Calculated properties

rhombohedral GaAlB<sub>2</sub>N<sub>4</sub> (R3m); MACE-MPA-0 (machine-learned potential); lowest ω<sub>opt</sub>(Γ) (< 0 if imaginary): 110.2 cm^-1
monoclinic SrAl<sub>4</sub>S<sub>7</sub> (C2/c); r2SCAN; lowest ω<sub>opt</sub>(Γ) (< 0 if imaginary): 41.44 cm^-1; one-third of the trace of the high-frequency dielectric tensor: 4.124; static refractive index n(0) averaged over directions: 2.031
rhombohedral MgAl<sub>2</sub>HfO<sub>6</sub> (R3), cell parameters taken from MgGa<sub>2</sub>HfO<sub>6</sub>; r2SCAN; lowest ω<sub>opt</sub>(Γ) (< 0 if imaginary): 176.6 cm^-1
rhombohedral Cs<sub>2</sub>RbMg<sub>3</sub>H<sub>9</sub> (R-3m), uniaxial strain ε = -2% along [11-20]; r2SCAN; lowest ω<sub>opt</sub>(Γ) (< 0 if imaginary): 57.30 cm^-1
trigonal GaAlAsSb (P3m1); PBEsol; lowest ω<sub>opt</sub>(Γ) (< 0 if imaginary): 48.58 cm^-1
hexagonal ScSnN (P-6m2); PET-OMat-S (machine-learned potential); lowest ω<sub>opt</sub>(Γ) (< 0 if imaginary): -34.02 cm^-1
tetragonal LuZnGa<sub>2</sub> (P4/mmm); SevenNet-0 (machine-learned potential); lowest ω<sub>opt</sub>(Γ) (< 0 if imaginary): 45.31 cm^-1
rhombohedral Pb<sub>3</sub>CdSe<sub>4</sub> (R-3m); r2SCAN; lowest ω<sub>opt</sub>(Γ) (< 0 if imaginary): 37.76 cm^-1